| Crystal | Space group | Case | Functional | Remark | Highest-frequency Γ mode without LO–TO splitting [cm^-1] |
|---|---|---|---|---|---|
| ordered Cd₀.₆Zn₀.₄Se₀.₆S₀.₂Te₀.₂ | Cm, monoclinic | - | hybrid DFT (HSE06) | without LO-TO splitting | 295 |
| Ge₂Sn₄SiC | Amm2, orthorhombic | +1.6% [100] uniaxial strain | PET-MAD-S 1.6 (machine-learned potential) | without LO-TO splitting | 521 |
| Sn₃S | R-3c, rhombohedral | - | PET-OMat-S (machine-learned potential) | without LO-TO splitting | 160 |
| MnFe2Pd3 | P4/mmm | on the lattice of MnFe2Co3 | PET-OMat-S (machine-learned potential) | without LO-TO splitting | 283 |
| ordered Ga₀.₅In₀.₅S₀.₅Se₀.₅ | R3m, rhombohedral | - | DFT (PBEsol) | without LO-TO splitting | 223 |
| KGaSiSeS₃ | P1, triclinic | - | hybrid DFT (HSE06) | without LO-TO splitting | 524 |
| ordered Sn₀.₁₂₅Ge₀.₁₂₅Si₀.₇₅ | Pm, monoclinic | [100]–[001] shear strain: +0.75% | DFT (PBEsol) | without LO-TO splitting | 492 |
| B₃N₂As | R32, rhombohedral | - | rev-vdW-DF2 | without LO-TO splitting | 1250 |
| MgSnPbTe₃ | Imm2, orthorhombic | - | DFT (PBEsol) | without LO-TO splitting | 183 |
| Cd4SeTe3 | Pm | -1.5% biaxial strain in the (001) plane, other dimensions held | DFT (r2SCAN) | without LO-TO splitting | 182 |
| BaLaCoO₄ | I4mm, tetragonal | - | DFT (PBEsol) | without LO-TO splitting | 602 |
| AgZrTa | Cmme, orthorhombic | - | EAM (force field) | doubtful: it relaxed to a cell whose proportions differ from the given one's by over 8%; without LO-TO splitting | 190 |
| Ta₄NiPd₅ | Cmmm, orthorhombic | - | PET-OMat-S (machine-learned potential) | without LO-TO splitting | 196 |
| ordered Cd₀.₂₅Zn₀.₇₅Se₀.₅Te₀.₅ | R3m, rhombohedral | +2.25% [11-20] uniaxial strain | DFT (PBEsol) | without LO-TO splitting | 221 |
| Ga3NAs2 | I-4m2 | +1.5% biaxial strain in the (001) plane | DFT (r2SCAN) | without LO-TO splitting | 437 |
| Ge₂Sn₄Se₅Te | P3m1, trigonal | under biaxial strain of -0.5% in the (11-20) plane | N12 | without LO-TO splitting | 176 |
| BaNa₂HfSe₃S | Cm, monoclinic | - | MACE-MPA-0 (machine-learned potential) | without LO-TO splitting | 344 |
| CSi₉ | Imm2, orthorhombic | - | DFT (r2SCAN) | without LO-TO splitting | 731 |
| K₂Li₄BiSb | Pmm2, orthorhombic | - | PET-MAD-S 1.6 (machine-learned potential) | without LO-TO splitting | 380 |
| Y2MnV3Al4C2 | Fmmm | - | DFT (PBEsol) | not the ground state; without LO-TO splitting | 692 |
| CsAgI₂ | P4/nmm, tetragonal | - | r2SCAN+D4 | without LO-TO splitting | 132 |
| ordered Cs₀.₅K₀.₅NaTe | P-3m1, trigonal | - | PET-OMAD-S+D3(BJ) (machine-learned potential) | without LO-TO splitting | 186 |
| NbZn₂ | Immm, orthorhombic | same cell size and shape as NbPd₂ | SevenNet-l3i5 (machine-learned potential) | without LO-TO splitting | 196 |
| CuTi2As3 | P-4m2 | - | DFT (r2SCAN) | without LO-TO splitting | 288 |